C13H11N (P21) was studied in DFT-HSE06, where its calculated least direct gap equals 3.96 eV and its calculated band gap with spin-orbit coupling equals 3.87 eV.

KCuPdS5 (P2_1/m, No. 11) was studied in DFT-HSE06, where its calculated least direct gap equals 2.07 eV and its calculated band gap with spin-orbit coupling equals 1.97 eV.

Within DFT-HSE06, Sr6ScGa(BO3)6 (R-3, No. 148) is found to have a calculated least direct gap of 6.83 eV and a calculated band gap with spin-orbit coupling of 6.73 eV.

Within r2SCAN+rVV10, NiSc7I12 (R-3, No. 148) is found to have a calculated least direct gap of 0.33 eV and a calculated band gap with spin-orbit coupling of 0.28 eV.

Cs3Sc2As3 (P2_1/m, No. 11) was studied in DFT-HSE06, where its calculated least direct gap equals 1.15 eV and its calculated band gap with spin-orbit coupling equals 1.13 eV.

Na3ScAs2Se6 (C2/m, No. 12) was studied in DFT-HSE06, where its calculated least direct gap equals 2.34 eV and its calculated band gap with spin-orbit coupling equals 2.02 eV.

Within DFT-HSE06, K3RhO4 (P-1, No. 2) is found to have a calculated least direct gap of 2.40 eV and a calculated band gap with spin-orbit coupling of 2.32 eV.

Sr3GeO5 (P-43m, No. 215) was studied in DFT-HSE06, where its calculated least direct gap equals 3.84 eV and its calculated band gap with spin-orbit coupling equals 3.84 eV.

K6O2IBr (P4/mmm, No. 123) was studied in DFT-HSE06, where its calculated least direct gap equals 2.28 eV, its calculated band gap with spin-orbit coupling equals 2.27 eV and its calculated least direct gap with spin-orbit coupling equals 2.27 eV.

Cs2HgCl2F2 (I4/mmm, No. 139) was studied in DFT-HSE06, where its calculated least direct gap equals 4.76 eV, its calculated band gap with spin-orbit coupling equals 3.65 eV and its calculated least direct gap with spin-orbit coupling equals 4.67 eV.

Rb3La2AcSe6 (C2/m, No. 12) was studied in DFT-HSE06, where its calculated least direct gap equals 3.29 eV, its calculated band gap with spin-orbit coupling equals 2.93 eV and its calculated least direct gap with spin-orbit coupling equals 3.22 eV.

Na2PaSe3 (C2/m, No. 12) was studied in DFT-HSE06, where its calculated least direct gap equals 2.31 eV.

Within r2SCAN+rVV10, Rb2Ga2As2O (C2/m, No. 12) is found to have a calculated least direct gap of 1.49 eV.

Within DFT-HSE06, ZnV3O7 (Pnma) is found to have a calculated least direct gap of 3.39 eV.

Ba2PuTiO6 (Fm-3m, No. 225) was studied in DFT-HSE06, where its calculated least direct gap equals 3.43 eV.

CsAgLaBr6 (C2, No. 5) was studied in DFT-HSE06, where its calculated least direct gap equals 1.32 eV.

Ba2Cu2VF12 (P-1) was studied in DFT-HSE06, where its calculated least direct gap equals 3.24 eV.

Within DFT-r2SCAN, AcNiPuS4 (P-1) is found to have a calculated least direct gap of 0.30 eV and a calculated band gap with spin-orbit coupling of 0.25 eV.

Ni3VS4 (P-43m, No. 215) was studied in DFT-HSE06, where its calculated least direct gap equals 1.38 eV.

Within DFT-r2SCAN, Cs2TlSbF6 (R3) is found to have a calculated least direct gap of 4.31 eV and a calculated band gap with spin-orbit coupling of 3.82 eV.

TlFeBr4 (I41/amd) was studied in r2SCAN+U+rVV10, where its calculated least direct gap equals 2.15 eV and its calculated band gap with spin-orbit coupling equals 2.00 eV.

LiAgSnCl6 (P-31c, No. 163) was studied in DFT-HSE06, where its calculated least direct gap equals 2.96 eV, its calculated band gap with spin-orbit coupling equals 2.94 eV and its calculated least direct gap with spin-orbit coupling equals 2.94 eV.

Li2PuSnBr8 (P-1, No. 2) was studied in DFT-HSE06, where its calculated least direct gap equals 0.91 eV.

Within DFT-HSE06, Cs2KNaS2 (Ibam, No. 72) is found to have a calculated least direct gap of 3.55 eV and a calculated band gap with spin-orbit coupling of 3.50 eV.

Within DFT-HSE06, C12H12BrP (C2/m, No. 12) is found to have a calculated least direct gap of 3.98 eV and a calculated band gap with spin-orbit coupling of 3.91 eV.

Within DFT-HSE06, C12H24AgI3S6 (C2/m, No. 12) is found to have a calculated least direct gap of 2.06 eV, a calculated band gap with spin-orbit coupling of 2.06 eV and a calculated least direct gap with spin-orbit coupling of 2.08 eV.

Within r2SCAN+rVV10, Rb3CeBi2S6 (C2/m, No. 12) is found to have a calculated least direct gap of 0.93 eV and a calculated band gap with spin-orbit coupling of 0.31 eV.

Ba2DyPaS6 (P2_1/c, No. 14) was studied in DFT-HSE06 (remark: 4f levels left out), where its calculated least direct gap equals 3.18 eV, its calculated band gap with spin-orbit coupling equals 2.91 eV and its calculated least direct gap with spin-orbit coupling equals 2.95 eV.

Experiment gives SrCrO4 (P21/c) a band gap of 2.44 eV. Within GW (G0W0 from r2SCAN), monazite-type SrCrO4 is found to have a calculated least direct gap of 5.37 eV, a quasiparticle weight at valence top of 0.74, a quasiparticle weight at conduction bottom of 0.75, a calculated band gap with spin-orbit coupling of 5.32 eV and a calculated least direct gap with spin-orbit coupling of 5.37 eV.

Li2ZnGeF6 (R3, No. 146) was studied in DFT-HSE06, where its calculated least direct gap equals 5.48 eV and its calculated band gap with spin-orbit coupling equals 5.26 eV.

Within r2SCAN+rVV10, C16H10Se4 (P21/c) is found to have a calculated least direct gap of 1.13 eV.

Within DFT-HSE06, HgRu(SO4)2 (P-1) is found to have a calculated least direct gap of 1.49 eV.